{"formula": "amorphous SiO2 with 4.1 OH per nm²", "case": "C atom (in a molecule with no bond to the surface; bonded to 2 H, C and I) of intact adsorbed EtI, coverage 0.69 per nm²", "xc": "r²SCAN+rVV10", "remark": "one small patch, and a learned potential made the glass; the surface is metastable, as it has a lower form", "bonded C–H distance [angstrom]": 1.09, "C–C bond length [angstrom]": 1.50, "bonded C–I distance [angstrom]": 2.19, "height above the topmost non-hydrogen atom of the adsorbate-free surface [angstrom]": -1.3}